DFT results

| formula | case | observed | functional | vacuum work function [eV] |
|---|---|---|---|---|
| hcp copper(0001) | 12.3 Å thick layer | Cu (fcc, Fm-3m): work function 4.65 eV (polycrystal, photoelectric) | DFT-PBE | 4.7 |